Simulation summary

* thermal (plasma-free) ALD of Mo on Mo(110), MoCl4 + CH3CH(CH3)OH chemistry, doses: 10 Pa for 2 s then 100 Pa for 10 s, with 5 s purges: a mean-field microkinetic model on rev-vdW-DF2 (worse than guessing on published processes) (remark: this model missed its lab check; no growth of Mo, with solid MoCl2 favoured; that may be false, as this functional puts deposition too far uphill) net Mo growth per cycle (400 °C) 0.00 atoms/nm²
* thermal ALD of Mo3Si on Si-terminated Mo3Si(110) from Mo((CH3)3CN)2(N(CH3)2)2, then Si2H6, doses: 10 Pa for 2 s then 100 Pa for 10 s, with 5 s purges: a mean-field microkinetic model on rev-vdW-DF2 (worse than guessing on published processes) (remark: this model missed its lab check; growth from the precursor alone may be false; the model has no sink for the precursor's carbon, so any that stays limits growth; saturation is unsure, as dense layers rebuild the surface; unlimited, CVD-like growth from an endless supply of gas, off the film's composition, with solid C favoured; the precursor alone deposits more if its residues can form a compound) net Mo growth per cycle (400 °C) 99 atoms/nm², net Si growth per cycle (400 °C) 200 atoms/nm²
* thermal ALD of MoSi2 on Si-terminated tetragonal MoSi2(112) from MoI4, then SiH2I2, doses: 10 Pa for 2 s then 100 Pa for 10 s, with 5 s purges: a mean-field microkinetic model on RPBE//rev-vdW-DF2 (worse than guessing on published processes) (remark: this model missed its lab check; growth from the precursor alone may be false; some by-products' volatility is assumed; saturation is unsure, as dense layers rebuild the surface; unlimited, CVD-like growth from an endless supply of gas, off the film's composition; not yet steady) net Mo growth per cycle (300 °C) 0.33 atoms/nm², net Si growth per cycle (300 °C) 0.017 atoms/nm²